[PBE] InGaAlP3 [Cm] (remark: doubtful: it includes the strain energy of another functional's geometry): enthalpy of formation = -0.44 eV/atom
[PBEsol] BaSrZr2O6 [Pmm2, #25]: enthalpy of formation = -3.37 eV/atom
[MACE-MPA-0 (machine-learned potential)] SiSn [P3m1, #156]: enthalpy of formation = 0.15 eV/atom
[vdW-DF-C09] GaIn2P3 [Cmcm] (remark: doubtful: it includes the strain energy of another functional's geometry): enthalpy of formation = 0.06 eV/atom
[r2SCAN+SOC] Pb4SnS3Te2 [I4mm, #107] (remark: doubtful: it includes the strain energy of another functional's geometry): enthalpy of formation = -0.43 eV/atom
[PBE] Hf4SO7 [P1, #1] (remark: doubtful: it includes the strain energy of another functional's geometry): enthalpy of formation = -3.14 eV/atom
[PBE] Cs4BiSbCl12 [P-3m1, #164]: enthalpy of formation = -1.42 eV/atom
[vdW-DF] Ga4AsSb3 [Amm2, #38], Amm2 ordered phase, 42% dissimilar pairs (remark: doubtful: it includes the strain energy of another functional's geometry): enthalpy of formation = -0.16 eV/atom
[SevenNet-l3i5 (machine-learned potential)] PtIrSi [F-43m]: enthalpy of formation = -0.64 eV/atom
[RPBE] W2Mg3 [Fmmm, #69] (remark: doubtful: it includes the strain energy of another functional's geometry): enthalpy of formation = 0.42 eV/atom
[SCAN] Hf4C3N [R-3m, #166] (remark: doubtful: it includes the strain energy of another functional's geometry): enthalpy of formation = -1.38 eV/atom
[WC] Sr2BiNbO6 [P4/mmm, #123]: enthalpy of formation = -2.39 eV/atom
[rVV10] CuCoNi2Al4 [Pmmm, #47] (remark: doubtful: it includes the strain energy of another functional's geometry): enthalpy of formation = -0.52 eV/atom
[SevenNet-l3i5+D3(BJ) (machine-learned potential)] cubic CaZrO3: enthalpy of formation = -3.13 eV/atom [expt.: CaZrO3 (Pnma): formation enthalpy -1765.2 kJ/mol (298 K)]
[LDA] VWSe4 [Cmmm] (remark: doubtful: it includes the strain energy of another functional's geometry): enthalpy of formation = -0.31 eV/atom
[SevenNet-l3i5 (machine-learned potential)] Ba2LaTaO6 [P4/mmm, #123]: enthalpy of formation = -2.87 eV/atom